GGA-PBEsol gives orthorhombic Li2CoCl4 (Cmmm) (+1.6% uniaxial strain along [100], other dimensions held) (remark: doubtful) a min. Li–1NN distance of 2.516 Å and a longest Li–X distance (X = first-shell neighbor) of 2.546 Å.
GGA-PBEsol gives LiBSe2 (Cm) a min. Li–1NN distance of 2.503 Å and a longest Li–X distance (X = first-shell neighbor) of 2.589 Å.